DFT results

Compound  Symmetry  System  Functional  Remark  Result
wurtzite AlN with Zr on 18.8% of the cation sites and compensating vacancies on 6.25% of the cation sites  -  stress-free, one quasi-random Al36Zr9N48 cell, single domain  r²SCAN+rVV10  not checked against measurements  elastic stiffness constant C11 302 GPa; elastic stiffness constant C12 129 GPa; elastic stiffness constant C13 114 GPa; elastic stiffness constant C33 258 GPa; elastic stiffness constant C44 94 GPa
a shorted capacitor of polar (Pca21) Hf0.5Zr0.5O2 (001) between W(110) electrodes  -  8 cation planes thick, ordered alloy, bcc W strained to fit the film, abrupt single-domain model, polarization counted from cubic fluorite, with Y in place of all the outermost cations and 1/2 O removed for each outermost cation at its top interface  RPBE on r²SCAN+rVV10 geometries  not checked against measurements; such voltages were far off in lab checks, mostly with the wrong sign  (φn^top − φn^bottom)/e at zero displacement field 0.15 V
bare C54-TiSi2(001) slab  -  dicarbonyl(cyclopentadienyl)(ethyl)ruthenium adsorbed, 1.57 nm² surface unit cell  rev-vdW-DF2//r²SCAN+rVV10  not checked against measurements; includes a rearrangement of the surface; the adsorbed molecule has a nearly broken bond; the slab has a lower form  non-dissociative adsorption energy (negative if bound) -2.55 eV
atomic H adsorbed on Si-terminated CoSi2(111) precovered with 2.0 Co(Cp) per nm²  -  1.49 nm² surface supercell  rev-vdW-DF2  this method missed its lab check on clean surfaces  ΔE_form, H2(g) reference -0.23 eV
4H-silicon carbide  -  Pd-on-Si substitution, h configuration on the Si sublattice, M(q = +2) = 0 μ_B, M(q = +1) = 1 μ_B  DFT-r2SCAN  such energies were too low in their lab check  vertical emission energy for recombination of a conduction band electron with the defect in charge state +2 2.22 eV; Franck-Condon photoionization energy for hole release from charge +2 0.38 eV
reaction Ru(chd)(CO)3(g) + 2 [Al(CH3)2Cl]2(g) → RuAl2(s) + 2 Al(CH3)Cl2(g) + chd(g) + 3 CO(g) + 6 CH3(g)  -  chd: 1,3-cyclohexadiene  rev-vdW-DF2  this method missed its lab check, putting depositions too far uphill  E_elec(products) − E_elec(reactants) 14.42 eV; ΔG_rxn (200 °C, each gas at 1 bar) 7.29 eV; ΔG_rxn (300 °C, each gas at 1 bar) 5.99 eV; ΔG_rxn (400 °C, each gas at 1 bar) 4.70 eV
gaseous TiCl3  -  name: titanium trichloride  r²SCAN-D4//ωB97X-D3(BJ)  not checked against measurements  ionization energy (adiabatic) 8.67 eV; E(neutral) − E(anion) with both at the neutral equilibrium geometry 1.45 eV; adiabatic electron affinity 1.84 eV; first VDE of the corresponding monoanion 2.30 eV
Cu substituted at the Ta position in non-crystalline Ta50C25N25  -  site average  DFT-r2SCAN  a learned potential made the glass  Bader partial charge of copper 0.19 e; volume enclosed by the zero-flux surfaces around Cu 12.3 Å³; magnetic moment per Cu atom 0.0 μB; distance between Cu and the closest atom 2.02 Å
reaction SeO(OH)(g) + e⁻ → Se(OH)(g) + O⁻(g)  -  -  B2GP-PLYP-D3(BJ)//ωB97X-D3(BJ)  not checked against measurements  thermodynamic threshold (T = 0 K) 2.69 eV
gas-phase reaction BMe2(nBu) → BMe2 + nBu  -  -  r²SCAN-D4//PBE0-D3(BJ)  not checked against measurements  DH_298 (bond dissociation enthalpy) 383.9 kJ mol⁻¹
amorphous GaZnO_x (Ga/Zn = 1/1)  -  H atom (neighbours Ga at 1.63 Å (which has 3 O), Zn at 1.83 Å (3 O); nearest O at 2.60 and 2.64 Å) at an O vacancy holding one H (charge +1; as H on metal; the missing O was bonded to 2 Ga and 2 Zn; nearest metals Ga at 1.8 Å, Zn at 2.0 Å, Ga at 2.5 Å, Zn at 2.7 Å and Zn at 2.9 Å)  DFT-r2SCAN  such values missed their lab check, which had only other elements; a learned potential made the glass  nuclear quadrupole coupling constant C_Q of ²H 0.063 MHz; quadrupolar asymmetry 0.32
bond scission in a free Ni(OH)2 molecule to form Ni(OH) and OH  -  -  CCSD(T)//ωB97X-D3(BJ)  not checked against measurements; spin-contaminated  bond cleavage energy at 0 K 4.22 eV
gaseous ZnEt2(AsH3)  -  name: (arsine)diethylzinc  PBE0-D3(BJ)//ωB97X-D3(BJ)  not checked against measurements; the ion is at best metastable  adiabatic electron affinity -0.14 eV; first VDE of the corresponding monoanion 1.16 eV
CsCl-type LuCd  Pm-3m  r2SCAN structure  DFT-PBEsol  -  ρ₀λ product (constant mean free path approximation) 11.6 ×10⁻¹⁶ Ω m²
C-type yttrium oxide  -  complex formed by an interstitial H atom and the O self-interstitial, q = -1  DFT-r2SCAN  such values missed their lab check, which had only other elements  average change in yttrium 3d binding energy from its perfect-crystal value for 2 atoms 2.2 Å from the defect center (initial-state approximation) -0.15 eV; initial-state Y 3d core-level shift ΔEB with respect to the perfect crystal for the atom at 2.5 Å from the defect centre -0.22 eV; initial-state Y 3d core-level shift ΔEB with respect to the perfect crystal for the atom at 2.8 Å from the defect centre -0.16 eV; initial-state Y 3d core-level shift ΔEB with respect to the perfect crystal for the atom at 3.8 Å from the defect centre -0.35 eV; initial-state Y 3d core-level shift ΔEB with respect to the perfect crystal for the atom at 4.6 Å from the defect centre -0.38 eV; initial-state Y 3d core-level shift ΔEB with respect to the perfect crystal for the atom at 4.7 Å from the defect centre -0.41 eV
CF(ads) on clean Ru(0001)  -  molecular adsorbate, areal density 0.99 nm⁻²  r²SCAN+rVV10  -  total Bader charge summed over the adsorbate atoms, net of nuclear charge -0.54 e; adsorbate-induced work function change 0.14 eV; absolute value of the Hirshfeld magnetic moment on the adsorbate 0.00 μB